Calculated properties

With r²SCAN+rVV10, we obtain for CsLu5Se8 (C2/m) a distance to the next valence band of 0.00 eV.

With r²SCAN, we obtain for Cd3V2O8 (Cmce) a distance to the next valence band of 0.04 eV.

With r²SCAN+rVV10, we obtain for K2HgSiTe4 (I-42m) a distance to the next valence band of 0.00 eV.

With r²SCAN+rVV10, we obtain for Rb2Ba2US6 (C2/m) a distance to the next valence band of 0.17 eV.

Calculations on K2Pt(SH)6 (P-3) with r²SCAN+rVV10 yield a distance to the next valence band of 0.02 eV.

Calculations on LiAgPdBr6 (P-31c) with r²SCAN+rVV10 yield a distance to the next valence band of 0.00 eV.

With r²SCAN, we obtain for LaMoO5 (P21/c) a distance to the next valence band of 0.00 eV.

Calculations on Sr2PdZrO6 (P21/c) with r²SCAN yield a distance to the next valence band of 0.00 eV.

With r²SCAN+rVV10, we obtain for FrRbH2Cl4 (I422) a distance to the next valence band of 0.00 eV.

With r²SCAN+rVV10, we obtain for Rb2CdZnP2 (P-6m2) a distance to the next valence band of 0.00 eV.

With r²SCAN, we obtain for Na3Sc(PO4)2 (C2/m) a distance to the next valence band of 0.29 eV.

With r²SCAN+rVV10, we obtain for (ClO2)GeF5 (C2221) a distance to the next valence band of 0.00 eV.

Calculations on LiSiS2 (P2/m) with r²SCAN yield a distance to the next valence band of 0.04 eV.

With r²SCAN, we obtain for CdBe2F6 (C2/c) a distance to the next valence band of 0.00 eV.

With r²SCAN+rVV10, we obtain for C5H5N5O2 (P-1) a distance to the next valence band of 0.06 eV.

With r²SCAN+rVV10, we obtain for Cs2HgBr2F2 (I4/mmm) a distance to the next valence band of 0.51 eV.

With r²SCAN+rVV10, we obtain for TbPdBi (F-43m) a distance to the next valence band of 0.00 eV.

Calculations on CaThP2 (R-3m) with r²SCAN+rVV10 yield a distance to the next valence band of 0.00 eV.

Calculations on AgSb2F11 (I4/mcm) with r²SCAN yield a distance to the next valence band of 0.00 eV.

Calculations on adamite (Zn2(AsO4)(OH)) with r²SCAN yield a distance to the next valence band of 0.00 eV.

Calculations on Ca2CeH8 (Immm) with r²SCAN yield a distance to the next valence band of 0.12 eV.

With r²SCAN, we obtain for DyMoO4F (P21/c) a distance to the next valence band of 0.02 eV.

Calculations on La10MgTi7O30 (P3) with r²SCAN yield a distance to the next valence band of 0.02 eV.

With r²SCAN, we obtain for Be2TeS (I-42d) a distance to the next valence band of 0.11 eV.

With r²SCAN+rVV10, we obtain for Rb2BaSrBr6 (P21/c) a distance to the next valence band of 0.00 eV.

Calculations on GeH2SI2 (Cmc21) with r²SCAN+rVV10 yield a distance to the next valence band of 0.00 eV.

Calculations on BaSr2V2O8 (R-3m) with r²SCAN yield a distance to the next valence band of 0.00 eV.

Calculations on C4H4O2N2 (P21/c) with r²SCAN+rVV10 yield a distance to the next valence band of 0.00 eV.

Calculations on Fr2SbCl5 (I4mm) with r²SCAN+rVV10 yield a distance to the next valence band of 0.98 eV.

With r²SCAN, we obtain for SiPN3 (Cc) a distance to the next valence band of 0.00 eV.

Calculations on K2SrCr2O8 (R-3m) with r²SCAN yield a distance to the next valence band of 0.05 eV.

Calculations on Cu3SbSe3 (Pnma) with r²SCAN yield a distance to the next valence band of 0.16 eV.